Computed values

formula; space group; system; theory; remark; result
tetragonal LaNaO4Ti(100); P4/nmm; t_film = 5.6 Å; r2SCAN+D3(BJ); -; surface energy γ 1.25 J m-2
trigonal Ge3Se5Sn3Te; P3m1; Sn-site Pb (PbSn) (site 2 of 3), sublattice concentration 1/9; DFT-PBEsol; -; energy of substitution -0.10 eV
trigonal CoMn2O6; P-31m; -; DFT-r2SCAN; doubtful: it includes the strain energy of another functional's geometry; enthalpy of formation -1.61 eV atom⁻¹
TiV2; -; (10-10) film, about 13 Å thick, with Nb for the outermost V; DFT-PBEsol; -; theoretical band gap 0.00 eV
tetragonal CoFePt; I4mm; -; MACE-MPA-0 (machine-learned potential); -; mean atomic volume 13.1 A^3/atom
SrLa4Ag5; P4/mmm; -; DFT-PBEsol; -; bulk modulus B 51 GPa
rhombohedral AuNi2Sb2Sn2(10-11); R-3m; t_film = 7.3 Å; PBEsol+DMFT; -; "largest local d moment surviving at long times in the paramagnet 0.049 μ_B; largest equal-time local magnetic moment of any d shell 0.955 μ_B; quasi-particle mass in units of the bare band mass 1.113"
RhAsS; Pca21; Ni substituting for Rh, 1 in 8; DFT-HSE06; doubtful: it includes the strain energy of another functional's geometry; energy of substitution 1.71 eV
GaAlP2; C2; Pb substituting for Ga (site 3 of 3), 1 in 9; DFT (LDA); doubtful: it includes the strain energy of another functional's geometry; energy of substitution 2.11 eV
Cd7Se3Te4; P1; Br substituting for Te (site 2 of 4), 1 in 8; optB88-vdW; -; "theoretical widest band gap in the vicinity of the Fermi level 0.327 eV; theoretical gap between the highest occupied and lowest unoccupied levels 0.000 eV"
tetragonal CuRu2Sc3; P4/mmm; Ru-site Ni (NiRu), 25% Ni doping; r2SCAN+rVV10+SOC; -; D(E) averaged from about 0.4 eV below to about 0.4 eV above E_F 0.555 states/eV per atom
tetragonal Ag2InZn(100); I4/mmm; t_film = 6.2 Å; DFT-HSE06; -; electron work function 4.11 eV
MnFe2Ni; P4mm; Al substituting for Ni, 1 in 9; DFT-r2SCAN; -; D(E) averaged from about 0.4 eV below to about 0.4 eV above E_F 0.772 states/eV per atom
tetragonal HfMg2O4; I4_1/amd; neutral O vacancy defect (VO), 28-atom simulation cell; r2SCAN+SOC; -; "theoretical widest band gap in the vicinity of the Fermi level 2.679 eV; theoretical gap between the highest occupied and lowest unoccupied levels 2.165 eV"
triclinic O3RuV; P-1; -; DFT-r2SCAN; -; "a-axis length 4.994 Å; lattice constant b 5.028 Å; cell length c 5.343 Å; mass density 6.553 g/cm^3; average nearest-neighbour interatomic distance 1.973 Å; minimum distance between any two atoms 1.949 Å"
trigonal In3Pd2; P-3m1; Pd-site Fe (FePd), sublattice concentration 1/12; DFT-HSE06; -; energy of substitution 1.98 eV
tetragonal BiHf2SbTi2(100); I4mm; t_film = 5.9 Å; DFT-PBEsol; -; D(E) averaged from about 0.2 eV below to about 0.2 eV above E_F 1.379 states/eV per atom
HfAuAl; P63/mmc; (11-20) surface, 8.9 Å film; DFT-PBEsol; -; D(E) averaged from about 0.2 eV below to about 0.2 eV above E_F 0.919 states/eV per atom
orthorhombic BaMgS2(100); Pnma; t_film = 14.3 Å; DFT-PBEsol; -; surface energy γ 0.63 J m-2
tetragonal CuMn5S8; I-4m2; Mn-site Cd (CdMn) (4-fold site), sublattice concentration 1/10; DFT-HSE06; doubtful: it includes the strain energy of another functional's geometry; energy of substitution 0.46 eV
tetragonal FeIn5La; P4/mmm; -; DFT-r2SCAN; not the ground state; "D(E) averaged from about 0.4 eV below to about 0.4 eV above E_F 0.506 states/eV per atom; spin polarization near E_F -19.88 %; largest on-site spin moment 2.298 μ_B"
Fe5Pt3Pd2; P4/mmm; (101) surface, 10.6 Å film; DFT-PBEsol; -; net spin moment 1.67 μ_B/atom
SmTiGe; I4/mmm; -; PBEsol+SOC; -; theoretical band gap 0.00 eV
monoclinic Ta10W(100); C2/m; t_film = 5.8 Å; EAM (force field); -; surface energy γ 2.48 J m-2